Calculated properties

Within HSE06, Mg4CdZnO6 in P-3m1 (-1.6% uniaxial strain along [0001]) is found to have a calculated band gap of 3.99 eV. Within HSE06, BaSe$_2$S in #113 (uniaxial strain ∥ [100]: -1%) is found to have a calculated band gap of 1.88 eV. ScZrSnN in #164 (same cell size and shape as ScTiSnN) was studied in HSE06, where its calculated band gap equals 0.00 eV. Cd$_3$Zn$_4$S$_7$ in #160 was studied in HSEsol+SOC, where its calculated band gap equals 2.35 eV.